{"formula": "(2,4-dimethylpentadienyl)(ethylcyclopentadienyl)ruthenium adsorbed on Mo(110), with half a layer of O in threefold hollows (2×1)", "case": "coverage 0.89 per nm², intact", "xc": "r²SCAN+rVV10", "Bader charge on the adsorbate (net, positive for electron loss) [e]": 0.15, "work function shift upon adsorption [eV]": -1.28}